{"formula": "Pd7PtAu4", "sg": "P-1", "xc": "r²SCAN", "electric field gradient Vzz at Pt [×10²¹ V/m²]": -6.66, "EFG asymmetry parameter η at the Pt site": 0.26}
{"formula": "tetragonal YAuO (yttrium gold oxide)", "sg": "P4/nmm", "xc": "r²SCAN", "electric field gradient Vzz at Au [×10²¹ V/m²]": 15.3, "EFG asymmetry parameter η at the Au site": 0.00, "abs(CQ) for Au [MHz]": 203, "maximum gold nuclear quadrupole resonance (NQR) frequency [MHz]": 101}
{"formula": "CaHfAu2", "sg": "P4/mmm", "xc": "r²SCAN", "electric field gradient Vzz at Hf [×10²¹ V/m²]": 5.82}
{"formula": "monoclinic CuIrTe4 (copper iridium telluride)", "sg": "C2/m", "xc": "r2SCAN+rVV10", "electric field gradient Vzz at Ir [×10²¹ V/m²]": 6.93, "EFG asymmetry parameter η at the Ir site": 0.10}
{"formula": "Ag3Au2Zn8", "sg": "R-3m", "xc": "r²SCAN", "electric field gradient Vzz at Au [×10²¹ V/m²]": -9.29, "EFG asymmetry parameter η at the Au site": 0.00, "abs(CQ) for Au [MHz]": 123, "maximum gold nuclear quadrupole resonance (NQR) frequency [MHz]": 61.4}
{"formula": "Sc3Pt2Ga3", "sg": "P-62m", "xc": "r²SCAN", "electric field gradient Vzz at Pt [×10²¹ V/m²]": 26.6, "EFG asymmetry parameter η at the Pt site": 0.00}
{"formula": "orthorhombic intermetallic ScPtAg", "sg": "Cmcm", "xc": "r²SCAN", "electric field gradient Vzz at Pt [×10²¹ V/m²]": 16.6, "EFG asymmetry parameter η at the Pt site": 0.52}
{"formula": "Sc3Pt2Ga", "sg": "P4/mmm", "xc": "r²SCAN", "electric field gradient Vzz at Pt [×10²¹ V/m²]": -3.92, "EFG asymmetry parameter η at the Pt site": 0.00}